Simulation summary

Fe3Ir2Ni5 (P3m1) was studied in r2SCAN meta-GGA, where its magnetic moment equals 1.27 μ_B/atom.
Within DFT (PBEsol), CsTlF2 (Amm2) is found to have a formation energy per atom of -2.14 eV atom⁻¹.